formula  system  theory  remark  result
AsGa  interstitial tantalum (Taᵢ), charge +2, spin 3/2, about Td symmetry, nucleus: As with 4 Ga at 2.45 to 2.46 Å, 6.34 Å from the atom with the most spin, mean of 24 alike  HSE06  -  quadrupole coupling constant e²qQ/h of ⁷⁵As 7.25 MHz; ηQ 0.83; net unpaired spin inside the atomic Voronoi polyhedron 0.003 electrons; atomic p spin population ρp (PAW sphere) 0.002 electrons
GaN  arsenic–iron complex (As_{N}–Fe_{Ga}), charge +1, spin 2, about C3v symmetry, nucleus: As with 1 Fe at 2.30 Å and 3 Ga at 2.32 Å, part of the defect, 2.3 Å from the atom with the most spin  PBEsol on HSE06 geometries  may be spin-contaminated  quadrupole coupling constant e²qQ/h of ⁷⁵As 180 MHz; net unpaired spin inside the atomic Voronoi polyhedron -0.053 electrons